Computed values

## sapphire (Al<sub>2</sub>O<sub>3</sub>), gallium-nitrogen pair (Ga<sub>Al</sub>–N<sub>O</sub>), charge 0, spin 1/2, about C1 symmetry, nucleus: Al with 5 O at 1.84 to 2.02 Å and 1 N at 2.03 Å, 2.03 Å from the atom with the most spin
PBEsol on HSE06 geometries results
remark: the isotropic part lacks core polarization
²⁷Al isotropic hyperfine coupling constant: 3.96 MHz
axial part b of the aluminum-27 hyperfine interaction (A∥ = A<sub>iso</sub> + 2b): 3.27 MHz

## AlN, gallium-titanium pair (Ga<sub>Al</sub>–Ti<sub>Al</sub>), charge 0, spin 1/2, about C1 symmetry, nucleus: Al with 4 N at 1.87 to 1.89 Å, 3.19 Å from the atom with the most spin
r²SCAN on HSE06 geometries results
remark: the isotropic part lacks core polarization
²⁷Al isotropic hyperfine coupling constant: 10.5 MHz
axial part b of the aluminum-27 hyperfine interaction (A∥ = A<sub>iso</sub> + 2b): 0.85 MHz